First-principles data

We ran DFT (r2SCAN) on a Zn atom (neighbours O at 1.92, 1.95, 2.00 and 2.12 Å; nearest metal Zn at 2.77 Å; 5.04 Å from the defect) at an O vacancy (charge +1; the missing O was bonded to 1 Ga and 3 Zn; nearest metals Ga at 2.0 Å, Zn at 2.1 Å, Zn at 2.3 Å, Zn at 2.4 Å and Zn at 3.5 Å) in gallium zinc oxide (amorphous, 1 Ga per 2 Zn) (remark: a learned potential made the glass; this form is never the stable one in HSE06) and found that its local s spin magnetization inside the PAW sphere is 0.004 electrons, its spin-up minus spin-down p occupancy of the atom's PAW sphere is 0.003 electrons and its on-site d spin population (PAW sphere) is 0.001 electrons.

We ran rev-vdW-DF2 on the band of the symmetric Ru-O stretch of O bonded to three Ru (one mode per cell) at the reacting site after the step MoO2Cl2 → MoOCl2* + O* on bare Ru(0001) (1.0 nm² cell) (remark: the product may have lower forms) and found that its bond length averaged over the stretching bonds is 1.995 angstrom.

When the formation of N(CH3)2* and SiH3* from SiH3N(CH3)2* on (021)-oriented C49-TiSi2 with silicon termination (axis convention a < c < b) is calculated with rev-vdW-DF2 (remark: not checked against measurements; the surface itself rearranges), the surface reaction energy ΔE, each adsorbate in its own cell is -0.63 eV.

We ran PBE0-D3(BJ)//ωB97X-D3(BJ) on the gas-phase reaction e + CH2FCF2 → CH2F⁺ + CF2 + 2e (parent molecule: 1,1,2-trifluoroethyl radical) (remark: not checked against measurements) and found that its thermochemical onset at 0 K is 11.78 eV.

When the reaction C8H11O3Si* + H* → C8H12O3Si at a full inhibitor layer of trimethoxy(phenyl)silane (bound by SiPh(OMe)3 + H* → SiC8H11O2* + CH4O; 2.1 per nm²) on a-SiO2 with a surface OH coverage of 4.1 per nm² (1.45 nm² periodic slab model) is calculated with transition-state theory on ωB97M-V//r²SCAN+rVV10 (remark: r2SCAN+rVV10 missed its lab check on layers' densities and losses; one patch of a glass that a learned potential made; the reference surface relaxed to a lower form; the slab has a lower form; with estimated vibrations), the log10 k_fwd (k_fwd in s⁻¹) at 250 °C is -4.8.

We ran RPBE//r²SCAN+rVV10 on the reaction Ga(py)* + pyridine(g) → Ga(py)2* (py = pyridine) at a top Ga atom (originally bonded to 5 F) on GaF3(01-12), fivefold site (in-plane supercell area: 2.01 nm2) (remark: not checked against measurements; a state may be metastable) and found that its ΔE_uptake of the ligand is 0.68 eV.

When an O atom (bonded to 2 In and 2 Zn; 3.58 Å from the defect) at an O vacancy (charge 0; the missing O was bonded to 2 Ga and 2 Zn; nearest metals Ga at 1.4 Å, Zn at 1.6 Å, Zn at 2.3 Å, Ga at 2.4 Å and Zn at 3.5 Å) in InGaZnO4 with an amorphous structure is calculated with LAK on r²SCAN geometries (remark: such values missed their lab check; a learned potential made the glass; the sign means little, as η is near 1), the NQCC C_Q for ¹⁷O is 0.87 MHz.

We ran LAK on r²SCAN geometries on an O atom (bonded to 3 Ga; 2.12 Å from the defect) at interstitial H (charge -1; as a hydroxyl; nearest metals Ga at 2.3 Å, Ga at 2.5 Å, Ga at 2.6 Å, Ga at 2.9 Å and Ga at 3.2 Å) in amorphous Ga2O3 (remark: such values missed their lab check; a learned potential made the glass; metals trap two of the electrons, and in HSE06 such forms are almost never as stable as charge +1; includes a lasting rearrangement of the glass) and found that its NQCC C_Q for ¹⁷O is 4.81 MHz.